Q: What does rev-vdW-DF2 give for GaMe3 adsorbed on Pt(111), with a quarter layer of O in fcc hollows (2×2) (molecular adsorption, coverage 0.94 nm⁻²) (remark: at best metastable, as a reacted form is lower in r2SCAN+rVV10)?
A: The shortest bond from adsorbate Ga to surface O is 2.17 Å.